r²SCAN+rVV10 predicts that the reaction RuCpEt(CO)2 → Ru(C5H5)Et(CO)* + CO (RuCpEt(CO)2 = dicarbonyl(cyclopentadienyl)(ethyl)ruthenium) at a full inhibitor layer of (dimethylamino)trimethylsilane (bound by SiMe3(NMe2) + H* → SiC3H9* + C2H7N; 2.8 per nm²) on amorphous SiO2 with 4.1 OH per nm² (1.45 nm² cell) (remark: not checked against measurements; from a constrained structure, not a true saddle; one patch of a glass that a learned potential made; the slab has a lower form) has a ΔE‡ relative to the separated reactants of 4.13 eV, an energy barrier with respect to the adsorbed state of 4.73 eV and an inhibitor-induced shift in transition-state energy (inhibited minus uninhibited surface, each at its best site) of 2.79 eV.